Calculated properties

compound & system & functional & remark & result \\
\hline
amorphous Si3N4 with surface densities of 4.3 NH2 and 4.3 NH per nm² & reaction N-H* + Cu(hfac)2 → N-Cu(hfac)* + Hhfac (Cu(hfac)2 = bis(hexafluoroacetylacetonato)copper), in-plane cell area 2.33 nm², pressure of the gas 10 Pa & transition-state theory on rev-vdW-DF2//r2SCAN+rVV10 & not checked against measurements; a lower, reacted state exists; its edge-sharing tetrahedra may be unusually reactive; one patch of a glass that a learned potential made; the slab has a lower form; with estimated vibrations & Arrhenius activation energy of desorption of the gaseous product (250 °C) 0.56 eV; log10 of the rate constant of desorption of the gaseous product in s⁻¹ (250 °C) 12.5 \\
a-SiO2 (4.1 OH/nm²) & reaction [C7H17NO2Si]H* + Ru(EtCp)2 → [C7H17NO2Si]Ru(EtCp)* + EtCpH (Ru(EtCp)2 = bis(ethylcyclopentadienyl)ruthenium) at a full inhibitor layer of (3-aminopropyl)triethoxysilane (bound by APTES + H* → SiC7H18NO2* + C2H6O; 1.4 per nm²), in-plane cell area 1.45 nm², pressure of the gas 10 Pa & transition-state theory on ωB97M-V//r2SCAN+rVV10 & not checked against measurements; one patch of a glass that a learned potential made; the separated products may be too high; the slab has a lower form; with estimated vibrations & Arrhenius activation energy of desorption of the gaseous product (250 °C) 0.82 eV; log10 of the rate constant of desorption of the gaseous product in s⁻¹ (250 °C) 12.6 \\
hydroxylated rutile SnO2(110), with 4.7 terminal OH and 4.7 bridging OH per nm² & reaction O-H* + MoF6 → O-MoF5* + HF, 1.29 nm² cell, gas at 10 Pa & transition-state theory on rev-vdW-DF2//r2SCAN+rVV10 & not checked against measurements; other bonds change too; sensitive to the slab's thickness & Arrhenius activation energy of desorption of the gaseous product (250 °C) 0.53 eV; log10 of the rate constant of desorption of the gaseous product in s⁻¹ (250 °C) 10.2 \\
wurtzite CoO(0001) with 5.7 bridging OH per nm² (a model of cobalt's native oxide) & reaction Ru(tmm)(CO)3 → C7H5O3Ru* + H* (by C-H scission, and then H2O leaves to the gas; Ru(tmm)(CO)3 = tricarbonyl(trimethylenemethane)ruthenium) at a full inhibitor layer of (dimethylamino)trimethylsilane (bound by SiMe3(NMe2) + H* → SiC3H9* + C2H7N; 2.8 per nm²), 1.40 nm² cell, gas at 10 Pa & transition-state theory on optB88-vdW//r2SCAN+rVV10 & not checked against measurements; this method nearly closes the oxide's gap; with estimated vibrations & Arrhenius activation energy of desorption of the gaseous product (250 °C) 1.15 eV; log10 of the rate constant of desorption of the gaseous product in s⁻¹ (250 °C) 5.7 \\
amorphous WO3 with 4.1 OH per nm² (a model of tungsten's native oxide), carrying the product of O-H* + Ru(cymene)(chd) → O-Ru(chd)(cymene·H)* & reaction Ru(chd)(cymene·H)* + H2 → RuH(chd)* + cymene·H2 (with further changes of bonds), in-plane cell area 1.46 nm², pressure of the gas 10 Pa & transition-state theory on rev-vdW-DF2//r2SCAN+rVV10 & not checked against measurements; one patch of a glass that a learned potential made; other bonds change too & Arrhenius activation energy of desorption of the gaseous product (250 °C) 1.38 eV; log10 of the rate constant of desorption of the gaseous product in s⁻¹ (250 °C) 6.3 \\
amorphous HfO2 with 6.7 OH per nm² on which Mo(cht)(CO)3 has adsorbed as Mo(cht)(CO)2* with release of CO & reaction Mo(cht)(CO)2* + H2 → Mo(cht)(CO)2(H2) (which leaves the surface), in-plane cell area 1.19 nm², pressure of the gas 10 Pa & transition-state theory on rev-vdW-DF2//r2SCAN+rVV10 & not checked against measurements; one patch of a glass that a learned potential made; the precursor's own reaction is doubtful; the reference surface relaxed to a lower form; the surface rearranged as it relaxed & Arrhenius activation energy of desorption of the gaseous product (250 °C) 0.71 eV; log10 of the rate constant of desorption of the gaseous product in s⁻¹ (250 °C) 10.9 \\
clean Cu(111) surface & reaction [C3H3N2]* + Ru(tmm)(CO)3 → [C3H3N2]Ru(tmm)(CO)2* + CO (Ru(tmm)(CO)3 = tricarbonyl(trimethylenemethane)ruthenium) at a full inhibitor layer of imidazole (bound by imidazole → C3H3N2* + ½ H2; 6.1 per nm²), less one molecule per cell,, in-plane cell area 1.48 nm², pressure of the gas 10 Pa & transition-state theory on optB88-vdW//r2SCAN+rVV10 & not checked against measurements; the separated products may be too high; with estimated vibrations & Arrhenius activation energy of desorption of the gaseous product (250 °C) 0.75 eV; log10 of the rate constant of desorption of the gaseous product in s⁻¹ (250 °C) 7.2 \\
disordered RuO2 layer on Ru(0001), with 3.8 OH per nm² (a model of ruthenium's native oxide) & reaction O-H* + Ti(NMe2)4 → O-Ti(NMe2)3* + HNMe2 (Ti(NMe2)4 = tetrakis(dimethylamido)titanium), 1.57 nm² cell, gas at 10 Pa & transition-state theory on r2SCAN+rVV10 & not checked against measurements; its electronic state is in doubt; one patch of a glass that a learned potential made & Arrhenius activation energy of desorption of the gaseous product (250 °C) 1.03 eV; log10 of the prefactor of desorption of the gaseous product in s⁻¹ (250 °C) 19.1; log10 of the rate constant of desorption of the gaseous product in s⁻¹ (250 °C) 9.1 \\
bare TiN(100) & reaction CHO2* + H2 → HCOOH + H* at a full inhibitor layer of HCOOH (bound by HCOOH → CHO2* + ½ H2; 5.6 per nm²), 1.78 nm² cell, gas at 10 Pa & transition-state theory on r2SCAN+rVV10 & this method missed its lab check on layers' densities and losses & Arrhenius activation energy of desorption of the gaseous product (250 °C) 1.11 eV; log10 of the prefactor of desorption of the gaseous product in s⁻¹ (250 °C) 17.1; log10 of the rate constant of desorption of the gaseous product in s⁻¹ (250 °C) 6.4 \\
(OH + H)/Si(100)-(2×1) (1 OH and 1 H per dimer, all OH on the same side of the row) & reaction Ru(dmbd)(CO)3 → Ru(dmbd)(CO)2* + CO (Ru(dmbd)(CO)3 = tricarbonyl(2,3-dimethylbutadiene)ruthenium), in-plane cell area 1.18 nm², pressure of the gas 10 Pa & transition-state theory on HSE06-D3(BJ)//r2SCAN+rVV10 & not checked against measurements; with estimated vibrations & Arrhenius activation energy of desorption of the gaseous product (250 °C) 0.09 eV; log10 of the rate constant of desorption of the gaseous product in s⁻¹ (250 °C) 12.4 \\
clean Ru(0001) surface & reaction C3H7O* + H2O → iPrOH + OH* at a full inhibitor layer of isopropanol (bound by iPrOH → C3H7O* + ½ H2; 3.8 per nm²), in-plane cell area 1.57 nm², pressure of the gas 10 Pa & transition-state theory on r2SCAN+rVV10 & this method missed its lab check on layers' densities and losses; a structure isn't fully relaxed & Arrhenius activation energy of desorption of the gaseous product (250 °C) 0.80 eV; log10 of the prefactor of desorption of the gaseous product in s⁻¹ (250 °C) 17.8; log10 of the rate constant of desorption of the gaseous product in s⁻¹ (250 °C) 10.1 \\
a-Al2O3 (7.2 OH/nm²) & reaction O-H* + InMe3 → O-InMe2* + CH4 (InMe3 = trimethylindium) at a full inhibitor layer of (dimethylamino)trimethylsilane (bound by SiMe3(NMe2) + H* → SiC3H9* + C2H7N; 2.7 per nm²), in-plane cell area 1.11 nm², pressure of the gas 10 Pa & transition-state theory on optB88-vdW//r2SCAN+rVV10 & not checked against measurements; one patch of a glass that a learned potential made; the separated products may be too high; the slab has a lower form; with estimated vibrations & Arrhenius activation energy of desorption of the gaseous product (250 °C) 0.27 eV; log10 of the rate constant of desorption of the gaseous product in s⁻¹ (250 °C) 12.1 \\
bare W(110) & reaction C6H5S* + H2 → PhSH + H* at a full inhibitor layer of benzenethiol (bound by PhSH → C6H5S* + ½ H2; 2.0 per nm²), 1.48 nm² cell, gas at 10 Pa & transition-state theory on optB88-vdW//r2SCAN+rVV10 & r2SCAN+rVV10 missed its lab check on layers' densities and losses & Arrhenius activation energy of desorption of the gaseous product (250 °C) 2.27 eV; log10 of the rate constant of desorption of the gaseous product in s⁻¹ (250 °C) -3.1 \\
amorphous Ta2O5 with 4.7 OH per nm² & reaction Ru(PhEt)(Et-chd) → RuC8H12* + C8H10* (and then C8H10 leaves to the gas; Ru(PhEt)(Et-chd) = (1-ethyl-1,4-cyclohexadiene)(ethylbenzene)ruthenium), 1.27 nm² cell, gas at 10 Pa & transition-state theory on rev-vdW-DF2//r2SCAN+rVV10 & not checked against measurements; one patch of a glass that a learned potential made; the slab has a lower form & Arrhenius activation energy of desorption of the gaseous product (250 °C) 0.50 eV; log10 of the rate constant of desorption of the gaseous product in s⁻¹ (250 °C) 12.4 \\
amorphous MoO3 surface bearing 4.1 OH groups per square nanometer, a model of the native oxide on Mo metal & reaction [C4H9O3P]H* + Ru(EtCp)2 → [C4H9O3P]Ru(EtCp)* + EtCpH (Ru(EtCp)2 = bis(ethylcyclopentadienyl)ruthenium) at a full inhibitor layer of butylphosphonic acid (bound by BuPO3H2 + OH* → PC4H10O3* + H2O; 3.4 per nm²), less one molecule per cell,, in-plane cell area 1.46 nm², pressure of the gas 10 Pa & transition-state theory on optB88-vdW//r2SCAN+rVV10 & not checked against measurements; may be too low, as electrons probably enter the slab's coarsely sampled conduction band; one patch of a glass that a learned potential made; the reference layer relaxed to a lower form; with estimated vibrations & Arrhenius activation energy of desorption of the gaseous product (250 °C) 1.70 eV; log10 of the rate constant of desorption of the gaseous product in s⁻¹ (250 °C) 2.3 \\
hydroxylated hexagonal La2O3(0001) (10.0 OH/nm²) & reaction Ru(dmbd)(CO)3 → Ru(dmbd)(CO)2* + CO (Ru(dmbd)(CO)3 = tricarbonyl(2,3-dimethylbutadiene)ruthenium), in-plane cell area 1.20 nm², pressure of the gas 10 Pa & transition-state theory on ωB97M-V//r2SCAN+rVV10 & not checked against measurements; the slab has a lower form; the surface has many forms, and lower ones may exist & Arrhenius activation energy of desorption of the gaseous product (250 °C) 0.17 eV; log10 of the rate constant of desorption of the gaseous product in s⁻¹ (250 °C) 12.2 \\